Q: What does DFT-PBE give for a neutral missing calcium atom (v_Ca) in calcium cobalt arsenide (CaCo₂As₂) (space group I4/mmm) (vs. pure elements, 25 atoms/cell)?
A: The defect formation energy is 2.65 eV.

Q: What does DFT-PBE give for YAl5N6 (space group C2/m)?
A: The energy of formation is -1.11 eV per atom.

Q: What does DFT-PBE give for a neutral missing nitrogen atom (v_N) (site 4 of 4) in Mg₂GeSiN₄ (space group Pc) (32-atom simulation cell)?
A: The net spin moment of the cell is 1 μB and the largest spin moment on one atom is 0.065 μB.

Q: What does DFT-r2SCAN give for a neutral missing palladium atom (v_Pd) (next to 3 Ca and 6 Pb) in Ca-Pd-Pb compound CaPdPb (space group P6̄2m) (27-atom simulation cell)?
A: The mean outward shift of the defect site's first shell of neighbours is -0.034 Å and the largest shift of a host atom is 0.158 Å.

Task: estimate the HSE06@PBE result for the (112̄0) surface plane of magnesium beryllium oxide (MgBeO₂) (space group P3m1) (film 7.5 angstroms in thickness).
Answer: ionization potential 6.66 eV

Task: estimate the PBEsol+D3 result for a nanosheet of cadmium chloride (CdCl₂) (space group R3̄m) (3L).
Answer: electron affinity 4.48 eV

Task: estimate the DFT-PBEsol result for a sheet of VS2.
Answer: lattice constant a 3.127 Å and height between the outermost atoms 2.952 Å

Task: estimate the DFT (LDA) result for substitutional bismuth on the selenium site (Bi_Se) in ordered SnS₁.₅Se₀.₅ (space group Pmc2₁) (1 of 4 replaced) (remark: doubtful).
Answer: net spin moment of the cell 0.054 μB and largest spin moment on one atom 0.009 μB

Task: estimate the DFT-PBEsol result for the (100) surface plane of magnesium gallium nitride (MgGaN) (space group P4/nmm) (film 4.8 angstroms in thickness).
Answer: mean distance to the nearest neighbour 1.916 Å, distance between the film's outermost nuclei 3.795 Å and shortest distance between two atoms 1.807 Å

Task: estimate the DFT-PBEsol result for Pb3SeTe2 (space group P-3m1).
Answer: volume 31.6 Å³ per atom

Q: What does AM05 give for a neutral missing oxygen atom (v_O) in zinc oxide (ZnO) (space group Imm2) (-4.5% biaxial strain in the (110) plane, 32-atom supercell)?
A: The theoretical widest gap near the Fermi level is 1.984 eV and the theoretical gap between filled and empty levels is 1.984 eV.
In the lab, undoped ZnO (adamantine, P63mc) shows a band gap of 3.3 eV (300 K).

Task: estimate the DFT-PBE result for the (101̄1) surface plane of GeBi₂S₂Te₂ (space group R3̄m) (film 10.6 angstroms in thickness) (remark: doubtful: the gap is so narrow that the bands may be crossed or inverted).
Answer: theoretical smallest direct gap 0.192 eV

Task: estimate the DFT (LDA) result for the (100) surface plane of CoNiGeSi (space group P2₁) (film 9.0 angstroms in thickness).
Answer: density of states within about 0.2 eV of the Fermi level 0.614 states/eV per atom

Q: What does PET-MAD-S 1.6 (machine-learned potential) give for the (112̄0) surface plane of platinum antimonide (PtSb₂) (space group P3̄m1) (film 5.9 angstroms in thickness)?
A: The surface energy is 0.92 J/m².

Task: estimate the r2SCAN+rVV10 result for Mo substituting for Ta (site 1 of 3) in Ta3NbN4O4 (space group Cm) (1 in 12) (remark: doubtful: differences from other cells or methods may come from unequal k-meshes, smearings or other settings).
Answer: largest spin moment on one atom 0.425 μB

Q: What does SevenNet-0 (machine-learned potential) give for a neutral missing rhodium atom (v_Rh) in Y-Rh-Zn compound Y₂RhZn (space group P4/mmm) (vs. pure elements, 32 atoms/cell)?
A: The defect formation energy is 2.00 eV.

Q: What does DFT (LDA) give for substitutional lead on the aluminum site (Pb_Al) in Co-Al compound CoAl₃ (space group Pm3̄m) (1 of 24 replaced)?
A: The density of states within about 0.4 eV of the Fermi level is 0.469 states/eV per atom.

Task: estimate the DFT-PBEsol result for Ti₂N₂O (space group Cmc2₁) (remark: doubtful).
Answer: hole mass (harmonic mean over directions) 1.752 m_e

Q: What does DFT-PBEsol give for Si substituting for Ga in Li2IrGa (space group F-43m) (1 in 8)?
A: The density of states within about 0.4 eV of the Fermi level is 0.300 states/eV per atom.

Q: What does DFT-PBE give for ordered Ge₀.₂₅Si₀.₇₅ (space group P3m1)?
A: The lattice constant a is 3.896 Å, the lattice constant c is 6.436 Å, the density is 3.079 g/cm³, the mean distance to the nearest neighbour is 2.386 Å and the shortest distance between two atoms other than H is 2.380 Å.

Task: estimate the DFT-r2SCAN result for a neutral silicon antisite on the germanium site (Si_Ge) in Zn₂SiGeAs₄ (space group I4̄) (40-atom simulation cell).
Answer: mean outward shift of the defect site's first shell of neighbours -0.065 Å and largest shift of a host atom 0.066 Å

Q: What does DFT-PBEsol give for SiAl₂ (space group I4/mmm)?
A: The density of states within about 0.4 eV of the Fermi level is 0.376 states/eV per atom.

Task: estimate the PET-MAD-S 1.6+D3(BJ) (machine-learned potential) result for a nanosheet of gallium sulfide (GaS) (space group R3m) (layer count 1).
Answer: cleavage energy 0.30 J/m²

Task: estimate the DFT-PBE result for LaZnPO (space group P4/nmm) (at a (001) biaxial strain of -2.4%, indices referred to the ordered structure's axes).
Answer: theoretical widest gap near the Fermi level 0.786 eV and theoretical gap between filled and empty levels 0.786 eV
When unstrained LaZnPO (P4/nmm) is measured, the band gap is 1.5 eV (approximate).